Computed values

clean rutile SnO2 (110) surface, ordered monolayer of the sulfonic acid C18H38O3S (R-SO3H → RSO3* + H*, R = octadecyl, H* on a surface anion), molecular coverage 2.33 nm⁻², 1 per periodic cell by r2SCAN+rVV10 on rev-vdW-DF2 geometries (remark: this kind of calculation missed its lab check; sensitive to the slab's thickness; such changes were mostly too negative) -> ΔWF upon coating (vacuum-level offset, band bending not included) -1.22 eV
(111) face of bare silver, ordered monolayer of the phosphonic acid C12H24F3O3P (R-PO(OH)2 → RPO3H* + ½ H2, R = 12,12,12-trifluorododecyl), molecular coverage 4.63 nm⁻², 1 per periodic cell by r2SCAN+rVV10 on rev-vdW-DF2 geometries (remark: this kind of calculation missed its lab check; such changes were mostly too negative) -> change in work function after coating (Δφ) 0.84 eV
(111) face of bare rhodium, ordered monolayer of the amine C12H27N (R-NH2 → RNH2*, R = dodecyl), molecular coverage 4.02 nm⁻², 1 per periodic cell by r2SCAN+rVV10 on rev-vdW-DF2 geometries (remark: this kind of calculation missed its lab check; such changes were mostly too negative) -> change in work function after coating (Δφ) -2.89 eV
bare (1-102)-oriented α-Al2O3 substrate, ordered monolayer of the carboxylic acid C11H5F17O2 (R-COOH → RCOO* + H*, R = 1H,1H,2H,2H-perfluorodecyl, H* on a surface anion), molecular coverage 2.05 nm⁻², 1 per periodic cell by optB88-vdW on rev-vdW-DF2 geometries (remark: this kind of calculation missed its lab check; such changes were mostly too negative) -> ΔWF upon coating (vacuum-level offset, band bending not included) -1.11 eV
clean rutile TiO2 (110) surface, ordered monolayer of the carboxylic acid C5H10O2 (R-COOH → RCOO* + H*, R = butyl, H* on a surface anion), molecular coverage 3.49 nm⁻², 2 per periodic cell by BEEF-vdW on rev-vdW-DF2 geometries (remark: this kind of calculation missed its lab check; sensitive to the slab's thickness; such changes were mostly too negative; protons moved, so the layer isn't quite the equation's product) -> ΔWF upon coating (vacuum-level offset, band bending not included) -1.70 eV
(111) face of bare aluminum, ordered monolayer of the alkyne C20H38 (R-C≡CH → RCC* + ½ H2, R = octadecyl), molecular coverage 3.63 nm⁻², 1 per periodic cell by r2SCAN+rVV10 on rev-vdW-DF2 geometries (remark: this kind of calculation missed its lab check; such changes were mostly too negative; a thicker slab binds a little more weakly) -> change in work function after coating (Δφ) -1.31 eV
bare tetragonal SrTiO3(001), SrO-ended, ordered monolayer of the amine C12H27N (R-NH2 → RNH2*, R = dodecyl), molecular coverage 4.95 nm⁻², 3 per periodic cell by rev-vdW-DF2 (remark: this kind of calculation missed its lab check; such changes were mostly too negative) -> ΔWF upon coating (vacuum-level offset, band bending not included) -0.42 eV
bare Ni(111), ordered monolayer of the phosphonic acid C12H11O3P (R-PO(OH)2 → RPO3H* + ½ H2, R = biphenyl-4-yl), 4.81 molecules per nm², 2 per cell by rev-vdW-DF2 (remark: this kind of calculation missed its lab check; such changes were mostly too negative) -> change in work function after coating (Δφ) -1.62 eV
(111) face of bare platinum, ordered monolayer of the amine C6H7N (R-NH2 → RNH2*, R = phenyl), molecular coverage 5 nm⁻², 2 per periodic cell by optB88-vdW on rev-vdW-DF2 geometries (remark: this kind of calculation missed its lab check; such changes were mostly too negative; noisy by about 0.05 eV; not every molecule is bonded to the surface) -> change in work function after coating (Δφ) -2.09 eV
bare RuAl(110), ordered monolayer of the sulfonic acid C8H18O3S (R-SO3H → RSO3* + ½ H2, R = octyl), 3.99 molecules per nm², 1 per cell by rev-vdW-DF2 (remark: this kind of calculation missed its lab check; r2SCAN+rVV10's magnetism here may be an artefact; such changes were mostly too negative) -> change in work function after coating (Δφ) -0.67 eV
(0001) face of bare ruthenium, ordered monolayer of the phosphonic acid C18H39O3P (R-PO(OH)2 → RPO3* + H2, R = octadecyl), molecular coverage 3.97 nm⁻², 1 per periodic cell by r2SCAN+rVV10 on rev-vdW-DF2 geometries (remark: this kind of calculation missed its lab check; such changes were mostly too negative) -> change in work function after coating (Δφ) -1.03 eV
(100) face of bare copper, ordered monolayer of the phosphonic acid C12H24F3O3P (R-PO(OH)2 → RPO3H* + ½ H2, R = 12,12,12-trifluorododecyl), molecular coverage 4.51 nm⁻², 2 per periodic cell by optB88-vdW on rev-vdW-DF2 geometries (remark: this kind of calculation missed its lab check; such changes were mostly too negative; noisy by about 0.05 eV) -> change in work function after coating (Δφ) 0.73 eV